Computed values

Task: estimate the r2SCAN with HSE06 band edges result for a Ba interstitial (Ba_i) in Ba3AlF9 in Pnma (remark: further charges may be stable).
Answer: luminescence band width at 300 K for capture of a hole by the defect with charge +1 0.67 eV